N on Se's site in CuGaTeSe (Cc) was studied in r2SCAN+rVV10 with HSE06 band edges, where its acceptor ionization energy (0/-) equals 0.04 eV and its Ec − ε(0/-) equals 1.32 eV. The (0001) surface of InBi4Te7 (P-3m1) (Te-terminated, with Bi, Te and Bi beneath) was studied in r2SCAN+rVV10, where its vacuum work function equals 4.8 eV. RhGeTe3 (R-3) was studied in r2SCAN+rVV10, where its calculated smallest valence-to-conduction band separation at the same k-point equals 0.74 eV and its calculated energy gap including spin-orbit interaction equals 0.11 eV. Within r2SCAN, the (0001) surface of Pt7Ca10Si3 (P6_3/mcm) (terminated by 2 Ca, with 3 Pt beneath and, on the other side, terminated by 3 Pt, with 3 Ca beneath) is found to have an average surface energy of 0.95 J/m² and a directionally averaged mean tensile surface stress f of 1.1 N/m.